Calculated properties

crystal & symmetry & system & theory & remark & formation enthalpy [eV] \\
\hline
In2PSb & P3m1, #156 & neutral V_Sb center (site 2 of 2), vs. pure elements, 32 atoms/cell & GGA-PBEsol & doubtful & 1.40 \\
Mo2SeTe3 & P3m1, #156 & neutral V_Se center, vs. pure elements, 24 atoms/cell & rev-vdW-DF2 & - & 3.43 \\
ZrSnS2Se2 & P3m1, #156 & neutral Se_S center (next to 3 Zr), vs. pure elements, 24 atoms/cell & DFT-LDA & doubtful: it includes the strain energy of another functional's geometry & 0.53 \\
CuZnS2 & P3m1, #156 & neutral Zn_Cu center, referenced to the elemental phases, 36 atoms per supercell, biaxial ε_∥ = +2% in (0001) & GGA-PBEsol & - & -1.28 \\
proustite Ag3AsS3 & - & neutral V_Ag center, vs. pure elements, 28 atoms/cell & WC & doubtful: it includes the strain energy of another functional's geometry & 0.20 \\
CuPt-ordered InGaSb2 & - & neutral V_Sb center (next to 1 Ga and 3 In), vs. pure elements, 28 atoms/cell & WC & doubtful: it includes the strain energy of another functional's geometry & 1.72 \\
Ga3PAs2 & P3m1, #156 & neutral V_As center (site 2 of 2), 24-atom supercell under +0.5% (0001) biaxial strain ({111} of the parent cubic lattice), pure-element chemical potentials & PET-OMat-S+D3(BJ) (machine-learned potential) & - & 3.02 \\
Ga2CO & P3m1, #156 & neutral Ga_i center, vs. pure elements, 36 atoms/cell & DFT-LDA & doubtful: it includes the strain energy of another functional's geometry & 1.29 \\
α-BiB3O6 & C2, #5 & neutral V_O center (site 2 of 3), vs. pure elements, 30 atoms/cell & DFT-LDA & doubtful: it includes the strain energy of another functional's geometry & 4.94 \\
WMoS2Se2 & Cm, #8 & neutral V_W center, vs. pure elements, 36 atoms/cell & PBE+D3(BJ) & - & 6.01 \\
HfTiC2 & R-3m & neutral Ti-on-Hf antisite, 28-atom cell, from the pure elements & rSCAN & doubtful: it includes the strain energy of another functional's geometry & 0.41 \\
GeSi2N4 & P21/m & neutral Si vacancy (site 1 of 2), 28-atom cell, from the pure elements & SCAN & doubtful: it includes the strain energy of another functional's geometry & 11.72 \\
LiAgTa2O6 & R3, #146 & neutral V_O center (4-fold site), vs. pure elements, 40 atoms/cell & GGA-PBEsol & - & 4.86 \\
Zn2SSe & P3m1, #156 & neutral V_Zn center (next to 3 S and 1 Se), referenced to the elemental phases, 36 atoms per supercell, biaxial ε_∥ = +1% in (0001) & PET-OMat-S (machine-learned potential) & - & 3.44 \\
VNb2TaO8 & Cmm2, #35 & neutral v_Nb center (site 2 of 2), vs. pure elements, 24 atoms/cell & WC & doubtful: it includes the strain energy of another functional's geometry & 3.36 \\
Cu2O & Pn-3m & neutral H interstitial, 24-atom cell, O-rich & r²SCAN & - & 1.23 \\